formula, space group, theory, result
trigonal Be3Se2Te, #144, r2SCAN+rVV10, ΔHf -0.8 eV atom⁻¹
tetragonal NiO4Zn2, #91, r2SCAN+U, ΔHf -1.3 eV atom⁻¹
orthorhombic ordered In0.5Al0.5As, #33, DFT-HSE06, net magnetization 0.0 μB per atom
hexagonal AgAsSr, #194, rev-vdW-DF2, crystallographic density Dx 6.05 g cm⁻³; signed distance to the hull of all other phases (positive above) -71 meV atom⁻¹
tetragonal ordered CuSe0.5S0.5, #115, DFT-r2SCAN, ΔHf -0.2 eV atom⁻¹
hexagonal Ge3Mg2O8, #186, DFT-r2SCAN, mean atomic volume 10 Å3/atom
tetragonal BeNSbTh, #129, DFT-r2SCAN, net magnetization 0.0 μB per atom
chalcopyrite beryllium silicon nitride, -, DFT-r2SCAN, ΔHf -1.4 eV atom⁻¹